GGA-PBEsol predicts that a Br-on-S substitution (Br_{S}) (site 1 of 2) in a sheet of SnTiZrS6 (substituted fraction x = 1/24) has an electron work function of 5.74 eV.

HISS gives ThBaSb2(10-10) (R-3m) (9.3 Å thick layer) (remark: doubtful: the cells may differ in a second way, such as a distortion that only some of them made, so their differences needn't come from the stated change) an electron work function of 3.26 eV.

HSEsol predicts that InZr2N(001) (Cmcm) (6.9 Å thick layer) has an electron work function of 3.51 eV.

GGA-PBEsol gives Ni3Fe2Mn(010) (Amm2) (3.4 Å thick layer) an electron work function of 4.48 eV.

HSEsol gives Bi2Mn2Ba(101) (I4/mmm) (12.9 Å thick layer) (remark: not the ground state; doubtful) an electron work function of 4.17 eV.

LDA gives GdP(110) (Fm-3m) (10.0 Å thick layer) an electron work function of 3.80 eV.

r²SCAN+SOC gives Ag4Mg2Sr(100) (I4/mmm) (14.3 Å thick layer) an electron work function of 3.87 eV.

GGA-PBEsol predicts that the (010) surface of ZrTi3N2 (Amm2) (3.5 Å film) has an electron work function of 3.82 eV.